With transition-state theory on rev-vdW-DF2//r²SCAN+rVV10, we obtain for the reaction SiH4(g) → SiH3* + H* (dissociative adsorption) at facing atoms of two dimer rows (bare Si and bare Si) on bare silicon (001) wafer surface, 2×1 reconstructed (2.36 nm² slab cell) (remark: r2SCAN+rVV10 missed its lab check on barriers; a state with two lone dangling bonds may have a lower, spin-polarized form) a log10 k<sub>ads</sub>→TS (k in s⁻¹) at 800 °C of 11.7 and a log10 k<sub>ads</sub>→TS (k in s⁻¹) at 1000 °C of 11.7.
With vdW-DF2, we obtain for HI adsorbed on bare RuAl(110) (coverage 1.00 per nm², reacted: split into I (on Ru) and H (on Ru), 1 I-H bond opened) (remark: the same calculation in r2SCAN+rVV10 missed its lab check; other products may be lower) a reactive adsorption energy E<sub>ads</sub> vs. gas-phase adsorbate (more negative = stronger binding) of -2.10 eV.
Calculations on the reaction O-[C4H12NSi]* + Hf(NO3)4 → O-Hf(NO3)3* + [C4H12NSi]NO3 at a full inhibitor layer of bis(dimethylamino)dimethylsilane (bound by SiMe2(NMe2)2 + H* → SiC4H12N* + C2H7N; 2.1 per nm²), less one molecule per cell, on non-crystalline SiO<sub>2</sub> with 4.1 surface OH groups per square nanometer (cell footprint 1.45 nm², gas pressure set to 10 Pa) with transition-state theory on rev-vdW-DF2//r²SCAN+rVV10 (remark: not checked against measurements; one patch of a glass that a learned potential made; the reference layer relaxed to a lower form; the slab has a lower form; with estimated vibrations) yield a log10 of the net turnover frequency in s⁻¹ at 150 °C, neglecting competing reactions of -19.3, a log10 of the net turnover frequency in s⁻¹ at 250 °C, neglecting competing reactions of -16.1 and a log10 of the net turnover frequency in s⁻¹ at 350 °C, neglecting competing reactions of -13.9.
With LC-ωPBE + transition-state theory with a kT/h prefactor, we obtain for Si dangling bond back-bonded to two Si and one O near the Al<sub>2</sub>O<sub>3</sub>/Si(001) interface (0.6 Å into the Si from interface 2, the lower (001) face of Si against Al2O3, total charge 0, reaction: Si• + H2O → Si-OH + H) (remark: one path at one site in one model; the molecule starts bonded to another atom; a route with other bond changes is lower; the released atom ends up bonded, not free; an end point may not be fully relaxed; not checked against measurements) a log10 of the ZPE-corrected forward rate constant in s⁻¹ at 125 °C of -7.5 and a log10 of the ZPE-corrected forward rate constant in s⁻¹ at 400 °C of 1.1.
Calculations on gaseous SiCl2(AsH3) (name: (arsine)dichlorosilicon) with ωB97M-V//ωB97X-D3(BJ) yield a Si 3s AO contribution to the ionized MO (vertical ionization) of 31 %, a Cl 3p AO contribution to the ionized MO (vertical ionization) of 28 %, a Si 3p AO contribution to the ionized MO (vertical ionization) of 26 %, an As 4p AO contribution to the ionized MO (vertical ionization) of 6 % and an RMS radius of the orbital vacated by vertical ionization of 2.0 angstrom.
With PBE0-D3(BJ) on r²SCAN+rVV10 geometries, we obtain for the reaction Si-H + HCl → Si-Cl + H2 of one molecule with one Si-H bond in hydrogenated amorphous silicon carbide (SiC:H) with 42% H (modelled as Si40C44H60) (at one 1.49 Å bond picked for a low transition state, with the attacked Si bonded to 1 H and 3 C, and the leaving H to 1 Si) (remark: barely checked against measurements; the glass is a bond-switching model; probably about 0.2 eV too low, to judge by coupled cluster on molecules) a reaction barrier measured from the free molecule and the empty glass of 0.73 eV and an activation energy relative to the molecule's lowest-energy state next to the bond of 0.92 eV.
Calculations on the gas-phase reaction Mo(cyclo[CH2CHCHCHCHCHCH])(CO)2 + SiH3OH → MoH(cyclo[CH2CHCHCHCHCHCH])(OSiH3)(CO)2 (second reactant: a molecular model of a lone silanol, in its smallest model; surface modeled: silica) with PW6B95-D3(BJ)//ωB97X-D3(BJ) (remark: not checked against measurements) yield a ΔH of reaction at 298 K of -67.6 kJ/mol.
Calculations on an antiparallel bilayer of SnS2 on H-MoTe2 in AbA CbA stacking (site letters run upward, cations lowercase and anions uppercase, layers constrained to equal in-plane lattice constants) with optB86b-vdW (remark: not checked against measurements) yield a Δφ (electrostatic potential in vacuum, above minus below) of -241.4 mV, an interlayer shear mode of rigid layers of 18.3 cm-1 and a layer-breathing mode (LBM) frequency for rigid layers of 28.3 cm-1.
With ωB97M-V/SMD//B3LYP-D4, we obtain for the aqueous cleavage of the Si-O bond of Si(OSi(OH)3)2(OH)-OSi(OH)3 (a cluster model of SiO2) by water (in neat water with 3 additional explicit waters, associative route) (remark: this method missed its lab check) an in vacuo electronic energy contribution to the free energy of activation at 25 °C of 15.8 kJ/mol, an implicit-solvent correction to the activation free energy at 25 °C of -1.9 kJ/mol, a ΔZPE term of the free-energy barrier ΔG‡ at 25 °C of 8.9 kJ/mol, a thermal enthalpy term ΔH‡_therm of the Gibbs energy of activation at 25 °C of -6.9 kJ/mol and an entropic contribution (−TΔS‡) to the Gibbs free energy of activation at 25 °C of 63.9 kJ/mol.
With transition-state theory with Eckart tunneling on PW6B95-D3(BJ)//ωB97X-D3(BJ), we obtain for the bimolecular gas-phase insertion step SiCl<sub>2</sub> + MoF<sub>6</sub> → Mo(SiCl<sub>2</sub>F)F<sub>5</sub> (remark: the same calculation in ωB97M-V missed its lab check on rates; may be far slower at low pressure) a log10(k<sub>∞</sub>/cm³ molecule⁻¹ s⁻¹) at 100 °C of -18.4, a log10(k<sub>∞</sub>/cm³ molecule⁻¹ s⁻¹) at 200 °C of -17.5, a log10(k<sub>∞</sub>/cm³ molecule⁻¹ s⁻¹) at 300 °C of -16.9 and a log10(k<sub>∞</sub>/cm³ molecule⁻¹ s⁻¹) at 400 °C of -16.5.
With B3LYP-D4/C-PCM with 12 explicit outer waters, we obtain for aqueous [MoCl2(OH)(H2O)3] (octahedral, quartet) an average bond distance r(Mo–Cl) of 2.475 angstrom, a mean molybdenum–oxygen distance for coordinated OH⁻ of 2.074 angstrom, a mean Mo–O(water) bond distance of 2.166 angstrom, a total number of HBs donated to the outer solvating waters of 6 and a number of H-bonds accepted by the solute from the outer waters of 5.
With HSE06 on r²SCAN geometries, we obtain for interstitially incorporated Al in amorphous MgSiO<sub>3</sub> (E<sub>F</sub> halfway between the valence and conduction band edges) (remark: not checked against measurements; a learned potential made the glass) an energetically favoured charge state of 3 e.
Calculations on the gas-phase reaction between SiH<sub>3</sub>Cl and atomic H yielding SiH<sub>3</sub> and HCl by abstraction with transition-state theory with Eckart tunneling on ωB97M-V//ωB97X-D3(BJ) (remark: a lower saddle may exist) yield a base-10 logarithm of the high-pressure-limit probability of reaction per collision at 100 °C of -13.7, a base-10 logarithm of the high-pressure-limit probability of reaction per collision at 200 °C of -11.2, a base-10 logarithm of the high-pressure-limit probability of reaction per collision at 300 °C of -9.5 and a base-10 logarithm of the high-pressure-limit probability of reaction per collision at 400 °C of -8.4.
Calculations on an O atom (bonded to 3 In and 1 Zn; 3.87 Å from the defect) at interstitial H (charge -1; as H on metal; nearest metals In at 1.9 Å, In at 2.0 Å, Ga at 2.8 Å, Ga at 3.0 Å and In at 3.5 Å) in a-InGaZnO (In:Ga:Zn = 3:2:1) with HSE06 on r²SCAN geometries (remark: such values missed their lab check; a learned potential made the glass; the structure isn't a minimum in HSE06; usually not the lowest form at this charge) yield a C_Q(¹⁷O) of 4.29 MHz.
Calculations on an isolated pair of neutral He and Cr atoms (lowest electronic state found) with scalar-relativistic r²SCAN yield an energy gap between the two lowest electronic configurations found at 1.2 Å of 0.01 eV, an energy gap between the two lowest electronic configurations found at 1.3 Å of 0.25 eV, an energy gap between the two lowest electronic configurations found at 1.4 Å of 0.46 eV, an energy gap between the two lowest electronic configurations found at 1.5 Å of 0.64 eV and an energy gap between the two lowest electronic configurations found at 1.6 Å of 0.79 eV.
With ωB97X-D3(BJ), we obtain for gaseous WOS2⁺ (doublet, rearranged, cation of: oxodisulfidotungsten) a zero-point vibrational energy of 0.180 eV.